Simulation summary

a-SiOₓ (x = 1.5, Si₄₄O₆₆ model), one triplet O2 molecule, at one cell's lowest site, centred 2.99 Å from the nearest atom of the undisturbed glass, closest contact O to O 2.99 Å, at rest / r²SCAN+rVV10 (remark: the glass is a bond-switching model; the search can miss sites where the gas takes an electron or reacts) / Bader charge of the molecule: -0.02 e / share of the free molecule's spin that stays on it: 0.99 / bond length in the molecule: 1.224 Å / largest displacement of an atom of the glass: 0.04 Å / strain energy of the glass: 0.00 eV
clean (0001) surface of β-Si₃N₄, N atom (in C8H19N2Si; bonded to C and Si, and to Si of the surface; N-C 1.53 Å, N-Si 1.84 Å, N-surface Si 1.77 Å) of reacted SiH2(NHtBu)2 (split into C8H19N2Si (on N and Si), H (on Si) and 2 × H (on N)), coverage 0.67 per nm² / PBEsol ΔSCF on r²SCAN+rVV10 geometries (remark: its lab check passed, but had no case like this; the surface is metastable, as it has a lower form; other products may be lower) / core-level N 1s binding energy (from the vacuum level of the adsorbate-free surface, calibrated to one measured line): 403.47 eV / core-level N 1s binding-energy shift (relative to the substrate's own line): 0.66 eV
amorphous SiO₂ surface with OSiMe3 and OH densities of 2.1 and 2.1 nm⁻², respectively, C atom (in C3H6O; bonded to 3 H and C; one of 2 alike) of reacted acetone (turned into C4H9O (with CH3 from the slab, on Si)), coverage 0.69 per nm² / r²SCAN on r²SCAN+rVV10 geometries (remark: one small patch, and a learned potential made the glass; the surface is metastable, as it has a lower form; other products may be lower) / Bader charge of C (ground state): -0.04 e / Bader charge of C (with the core hole, counting its charge): -1.11 e / adsorbate's gain of Bader electrons with the core hole (which overstates the charge transfer): 0.23 / range of the initial-state C 1s shifts over the like atoms (highest less lowest): 0.07 eV
ZrSiO4 (space group I41/amd), Al on Si's site next to a vacancy of O, charge 0, spin 1/2, about Cs symmetry, nucleus: O with 1 Al at 1.72 Å and 2 Zr at 2.05 to 2.22 Å, 1.72 Å from the atom with the most spin, mean of 2 alike / HSE06 hybrid DFT / net p spin on the atom (in its PAW sphere): 0.016 electrons
m-hafnia, W_Hf-Ba_Hf pair, charge -2, spin 1, about C1 symmetry, nucleus: Hf with 7 O at 2.05 to 2.25 Å, 3.46 Å from the atom with the most spin / HSE06 hybrid DFT (remark: hardly checked against measurements for such a metal; the isotropic part lacks core polarization) / principal ¹⁷⁷Hf hyperfine value (smallest in size): 4.81 MHz / principal ¹⁷⁷Hf hyperfine value (middle in size): 5.21 MHz / principal ¹⁷⁷Hf hyperfine value (largest in size): 5.66 MHz
a free-standing (101) film of 6 cation layers cut from tetragonal (P42/nmc) Hf0.5Zr0.5O2, indexed on a 3.6 × 3.6 × 5.2 Å cell, Hf and Zr in alternate planes, bare, doped with 1 Ta for Hf and 1 N for O per 45 Å² cell, dopants in the outermost cation layer / LDA on r²SCAN+rVV10 geometries (remark: the same calculation in r2SCAN+rVV10 missed its lab check; the doped film is only metastable; the doped film is only metastable with the dopants in the middle) / segregation energy from the film's middle (negative if favorable): -0.372 eV per Ta
cubic copper (space group Fm3̄m, cubic), [11̄0] step on the (110) surface, unreconstructed, one layer high / RPBE on rescaled PBEsol geometries (remark: not checked against measurements; not converged with the slab's thickness or the k-mesh; not resolved from the numerical error) / step-step repulsion coefficient A (in an energy per length of A/w² for terraces of width w): 54 meV Å
cubic trinickel silicide (space group Pm3̄m, cubic), point defect Cu_Ni / RPBE on r²SCAN geometries (remark: not checked against measurements) / solution energy (against bulk Cu and bulk Ni): 0.43 eV